First-principles data

Within HSE06, a randomly mixed alloy of MoₓW₁₋ₓS₂ (x = 0.359) (space group R3m) is found to have a band gap from the valence band maximum to the conduction band edge near k = (0.18, 0.18, 0) of 1.56 eV.

Within r²SCAN, the (112) surface of YPdPtSi2 (space group P4/nmm) (ending in PtSi over Y2Pd2Si2) is found to have a specific surface energy of 1.36 J m⁻².